Simulation summary

| Formula | Space group | Functional | d_min(S–first shell) [angstrom] | Longest S–neighbour distance in the first coordination sphere [angstrom] |
|---|---|---|---|---|
| monoclinic Pb₆SeS₅ | C2/m | GGA-PBE | 2.966 | 3.035 |